Simulation summary

| Crystal | Symmetry | Functional | Shear modulus G [GPa] | Elastic modulus [GPa] |
|---|---|---|---|---|
| Ca5ZnO6 | C2/m | r2SCAN | 70 | 176 |